DFT results

Calculations on tetrakis(dimethylamido)hafnium adsorbed on a full inhibitor layer of (3-aminopropyl)triethoxysilane (bound by APTES + H* → SiC7H18NO2* + C2H6O; 1.7 per nm²), less one molecule per cell, on amorphous HfO2 with 6.7 OH per nm² (1.19 nm² cell) with HSE06-D3(BJ)//r2SCAN+rVV10 (remark: not checked against measurements; one patch of a glass that a learned potential made; the reference layer relaxed to a lower form) yield a ΔE_ads for the molecularly adsorbed state (negative = stable) of -1.51 eV. Calculations on the reaction [C6H6N]* + Ir(MeCp)(chd) → MeCp* + [C6H6N]Ir(chd) (Ir(MeCp)(chd) = (1,3-cyclohexadiene)(methylcyclopentadienyl)iridium) at a full inhibitor layer of aniline (bound by aniline → C6H6N* + ½ H2; 5.4 per nm²), less one molecule per cell, on bare Cu(111) slab (A = 1.48 nm² per cell) with optB88-vdW//r2SCAN+rVV10 (remark: not checked against measurements) yield an energy change of reaction from isolated reactants to adsorbed products of 0.75 eV and an overall reaction energy, separated reactants to separated products of 2.30 eV. With transition-state theory on rev-vdW-DF2//r2SCAN+rVV10, we obtain for the reaction MoCl5 → MoCl4* + Cl* at a full inhibitor layer of aniline (bound by aniline → C6H6N* + ½ H2; 2.4 per nm²) on bare Ta(110) slab (A = 1.23 nm², P = 10 Pa) (remark: not checked against measurements; a product has no bond to the surface, and might desorb; the adsorbed precursor is ionized, so this holds only at about one per cell; the product can fall back, so it assumes a further step that takes 1 s; with estimated vibrations) a log10(net TOF / s⁻¹) at 250 °C, without competing reactions of 2.6, a log10(net TOF / s⁻¹) at 400 °C, without competing reactions of -1.4 and a log10(net TOF / s⁻¹) at 550 °C, without competing reactions of -3.9. With optB88-vdW//r2SCAN+rVV10, we obtain for the reaction C2F3O2* + H2 → CF3COOH + H* at a full inhibitor layer of CF3COOH (bound by CF3COOH → C2O2F3* + ½ H2; 6.3 per nm²) on bare Ru(0001) slab (A = 1.57 nm² per cell) (remark: r2SCAN+rVV10 missed its lab check on layers' densities and losses) a barrier height measured from the adsorbed state of 0.91 eV, a TS energy relative to separated reactants of 0.50 eV, an energy change of reaction from isolated reactants to adsorbed products of -0.08 eV, an overall reaction energy, separated reactants to separated products of 0.22 eV and an E_des of the gaseous product of 0.30 eV. With r2SCAN+rVV10, we obtain for (1,3-cyclohexadiene)(p-cymene)ruthenium adsorbed on a full inhibitor layer of bis(dimethylamino)dimethylsilane (bound by SiMe2(NMe2)2 → SiC4H12N* + C2H6N*; 1.1 per nm²) on bare TiN(100) (1.78 nm² cell) (remark: not checked against measurements) a ΔE_ads for the molecularly adsorbed state (negative = stable) of -0.84 eV. With transition-state theory on HSE06-D3(BJ)//r2SCAN+rVV10, we obtain for the reaction O-[C4H12NSi]* + Mo(NMe2)4 → O-Mo(NMe2)3* + [C4H12NSi]NMe2 (Mo(NMe2)4 = tetrakis(dimethylamido)molybdenum) at a full inhibitor layer of bis(dimethylamino)dimethylsilane (bound by SiMe2(NMe2)2 + H* → SiC4H12N* + C2H7N; 2.1 per nm²), less one molecule per cell, on amorphous SiO2 with 4.1 OH per nm² (1.45 nm² cell, gas at 10 Pa) (remark: not checked against measurements; an unconfirmed saddle; one patch of a glass that a learned potential made; the reference layer relaxed to a lower form; the slab has a lower form; with estimated vibrations) a common logarithm of the forward reaction rate coefficient (per second, from the adsorbed state) at 250 °C of -10.7. With transition-state theory on r2SCAN+rVV10, we obtain for the reaction C2H3O2* + H2O → AcOH + OH* at a full inhibitor layer of acetic acid (bound by AcOH + OH* → C2H3O2* + H2O; 3.8 per nm²) on amorphous-like RuO₂ layer on Ru(0001) with 3.8 surface OH per nm² (modelling Ru's native oxide) (A = 1.57 nm², P = 10 Pa) (remark: this method missed its lab check on layers' densities and losses; a structure isn't fully relaxed; its electronic state is in doubt; one patch of a glass that a learned potential made; other bonds change too; with estimated vibrations) a common logarithm of the rate coefficient for the reverse process (per second) at 250 °C of 10.9, an EA (Arrhenius) for volatile product desorption at 250 °C of 1.05 eV, a log10 of the pre-exponential of the product desorption step in s⁻¹ at 250 °C of 18.0 and a log10(k_des/s⁻¹) of the gaseous product at 250 °C of 7.9. With transition-state theory on HSE06-D3(BJ)//r2SCAN+rVV10, we obtain for the reaction C4H9S* + H2O → BuSH + OH* at a full inhibitor layer of butanethiol (bound by BuSH + OH* → C4H9S* + H2O; 4.1 per nm²) on amorphous MoO₃ slab with a surface OH density of 4.1 per nm², modeling the native oxide on molybdenum (A = 1.46 nm², P = 10 Pa) (remark: r2SCAN+rVV10 missed its lab check on layers' densities and losses; an upper limit; from a constrained structure, not a true saddle; one patch of a glass that a learned potential made; the loss may only thin the layer; with estimated vibrations) a log10(net TOF / s⁻¹) at 150 °C, without competing reactions of -14.4, a log10(net TOF / s⁻¹) at 250 °C, without competing reactions of -11.0, a log10(net TOF / s⁻¹) at 350 °C, without competing reactions of -8.7 and a log10(net TOF / s⁻¹) at 450 °C, without competing reactions of -7.0.